crystal & case & functional & remark & ΔE$_{IS}$ vs. neutral site + H$_{2}$S(g) [eV] \\
\hline
ordinary near-interfacial Si-Si bond in atomistic model 3 of SiO$_{2}$ on a Si(001) substrate & 1.6 Å into the Si from interface 1, total charge 0, reaction: Si-Si + H2S → Si-SH + H-Si & HSE & one path at one site in one model; an end point may not be fully relaxed; not checked against measurements & 1.03 \\